Calculated properties

DFT (r2SCAN) gives Zn at infinite dilution in FeB-type ZrSi a solution energy of Zn on the Si site of -0.35 eV, a solution energy of Zn on the Si site at saturation of -0.15 eV, a volume change per Zn atom substituting for Si of 2.5 Å^3 and a solute–vacancy binding energy of Zn substituting for Si of -0.49 eV.